DFT results

When Na$_7$Sr$_8$Mn$_8$TlH$_{48}$ in Imm2, no. 44 is calculated with r2SCAN, the cell volume per atom is 11.3 A^3/atom. When the (001) surface of TaNbMo in Fmm2 is calculated with RPA, on RPBE's structures, the CO adsorption energy (RPA) is -2.47 eV. When BaDyFe4O7 in P1 is calculated with r2SCAN+U, the rigidity modulus is 34 GPa and the Young's modulus of elasticity is 93 GPa. When the (11-22) surface of Ti3Nb2Ge3 in P63/mcm is calculated with r2SCAN, the γ$_{surf}$ is 1.91 J m-2. When AgTiO(PO$_4$) (silver titanyl phosphate) in Pna2$_1$, no. 33 is calculated with HSE06, the magnetization M is 0.00 μB per atom. When the (331) surface of PdAg7 in Fm-3m is calculated with r2SCAN+rVV10, the γ$_{surf}$ is 1.43 J m-2. We ran HSE06 on Ag2S2O7 in P-1 and found that its computed energy band gap is 4.45 eV. When a Na dopant on a Cd site in MgCdSe$_2$ in P$\bar{4}$m2, no. 115 is calculated with r2SCAN+rVV10, against HSE06's band edges, the acceptor ionization energy is 0.67 eV, the depth ΔE of the deepest defect level from the closer of E$_c$ and E$_v$ is 0.67 eV, the photon energy ħω_max at the maximum of the defect emission band is 1.40 eV and the classical energy barrier to non-radiative capture at the defect is 1.17 eV. When MgNi$_{12}$Al$_3$ in P4/mmm, no. 123 is calculated with r2SCAN, the density is 7.54 g/cm³, the E$_{hull}$ (compound itself excluded from the hull) is 24 meV atom⁻¹, the atomisation energy per atom is 4.60 eV per atom and the density of states at the Fermi level is 0.50 per eV per atom. We ran r2SCAN on the (061) surface of MAB phase Mn2AlB2 in Cmmm and found that its electron work function is 4.39 eV. When Ag$_2$HgSiSeS$_3$ in Cm, no. 8 is calculated with HSE06, the computed energy band gap is 1.35 eV. When BaIn$_2$F$_8$ in C2/m, no. 12 is calculated with r2SCAN, the ε$_{STH}$ − ε$_{VBM}$ is 4.17 eV and the hole self-trapping energy is 1.886 eV. We ran HSE06 on ZnGeO3 in Pnma and found that its computed E$_g$^dir is 3.97 eV and its bandgap calculated with spin–orbit coupling (SOC) is 3.97 eV. When B4C in Cm is calculated with r2SCAN, the magnetization M is 0.00 μB per atom. We ran r2SCAN on Ti$_4$AgC$_3$ in P6$_3$/mmc, no. 194 and found that its density is 5.71 g/cm³, its E$_{hull}$ (compound itself excluded from the hull) is 47 meV atom⁻¹, its atomisation energy per atom is 6.34 eV per atom and its density of states at the Fermi level is 0.44 per eV per atom. When MgHg$_3$Te$_4$ in P$\bar{4}$3m, no. 215 is calculated with G0W0@r2SCAN (with r2SCAN's spin-orbit coupling added), the computed direct bandgap E$_g$,dir (G0W0 with SOC) is 0.56 eV and the computed G0W0+SOC direct–fundamental gap difference is 0.00 eV.